Calculated properties

YFeIn5 in P4/mmm by PET-OMat-S (machine-learned potential) (remark: not the ground state) -> bulk modulus 48 GPa